DFT results

Q: What does r²SCAN give for B4 MgSe (-3% biaxial strain in the (10-10) plane) (remark: without LO-TO splitting)?
A: The top zone-centre optical mode is 302 1/cm.

Q: What does HSE give for ordered Ba0.5Sr0.5Si2 (C2221) (remark: doubtful: it includes the strain energy of another functional's geometry)?
A: The mixing energy relative to BaSi2 and SrSi2 in the P4332 structure is 2.355 meV per atom.